Computed values

When the reaction O-H* + Ru(tmm)(CO)3 → O-Ru(CO)3(tmm·H)* (Ru(tmm)(CO)3 = tricarbonyl(trimethylenemethane)ruthenium) at a full inhibitor layer of trimethoxy(phenyl)silane (bound by SiPh(OMe)3 + H* → SiC8H11O2* + CH4O; 2.1 per nm²), less one molecule per cell, on amorphous SiO2 with 4.1 OH per nm² (1.45 nm² cell, gas at 10 Pa) is calculated with transition-state theory on r²SCAN+rVV10 (remark: not checked against measurements; from a constrained structure, not a true saddle; one patch of a glass that a learned potential made; the reference layer relaxed to a lower form; the slab has a lower form; with estimated vibrations), the activation energy for reaction out of the adsorbed state from the Arrhenius equation at 250 °C is 1.55 eV, the log10(ν / s⁻¹) of the reaction out of the adsorbed state at 250 °C is 11.9, the log k (base 10, k in s⁻¹) for the surface reaction from the adsorbed state at 250 °C is -3.0, the decadic logarithm of the reverse reaction rate constant, k in s⁻¹, at 250 °C is -0.6 and the log10 of the one-way (forward) rate per site in s⁻¹ at 250 °C, with no reverse reaction is -9.9.